Simulation summary

| formula | symmetry | case | method | result |
|---|---|---|---|---|
| Hg3Se2Cl2 | I213 | Bi substituting for Se, 1 in 8 | PBEsol+D3(BJ) | net spin moment of the cell 1 μB; largest spin moment on one atom 0.294 μB |
| ordered Mg0.2Cd0.4Hg0.4Se | #119 | - | DFT (PBEsol) | formation energy -0.54 eV per atom |
| Cs6Ag3AuI2 | #5 | - | hybrid DFT (HSE06) | formation energy -0.56 eV per atom |
| MnCu3Al4 | #123 | neutral Va_Cu (next to 8 Al, 5 Cu and 1 Mn), 32-atom supercell | optPBE-vdW | density of states within about 0.4 eV of the Fermi level 0.379 states/eV per atom; spin polarisation near the Fermi level -17.33 %; net spin moment of the cell 10.04 μB; largest spin moment on one atom 2.524 μB |